Ta4Nb2W3 (P-3m1) by r2SCAN meta-GGA -> volume 17.2 Å^3/atom
Ti2Pd9Al (P4/mmm) by r2SCAN meta-GGA -> density of states at the Fermi level 0.34 per eV per atom
MoPd4Cu (Pmmm) by r2SCAN meta-GGA -> Mo 4d PDOS per atom integrated over occupied states 5.1, centroid of the occupied Mo 4d PDOS (EF = 0) -2.89 eV, Pd 4d PDOS per atom integrated over occupied states 9.3, centroid of the occupied Pd 4d PDOS (EF = 0) -3.14 eV, Cu 3d PDOS per atom integrated over occupied states 9.8, centroid of the occupied Cu 3d PDOS (EF = 0) -2.24 eV
LaY2Mg (P4mm) by r2SCAN meta-GGA -> Drude plasma energy ħΩ_p 2.32 eV, √⟨v_F²⟩ 2.95 ×10⁵ m/s, product of resistivity and mean free path 28.2 ×10⁻¹⁶ Ω m², ωp,min 1.50 eV, largest intraband plasma frequency 2.63 eV, product of bulk resistivity and mean free path (ρ0λ) along the optimal axis 22.2 ×10⁻¹⁶ Ω m²
K2Na3TlCl6 (C2/m) by HSE06 hybrid DFT -> calculated Eg 4.62 eV
TaWMn4 (F-43m) by r2SCAN meta-GGA -> average Bader charge of Ta 0.94 e, average Bader charge of W -0.14 e, average Bader charge of Mn -0.20 e
V6Mn5Ga (Immm) by r2SCAN meta-GGA -> Ga 4p PDOS per atom integrated over occupied states 2.9, centroid of the occupied Ga 4p PDOS (EF = 0) -3.06 eV
Sc6NiRu (I4/mmm) by r2SCAN meta-GGA -> enthalpy of formation -0.26 eV per atom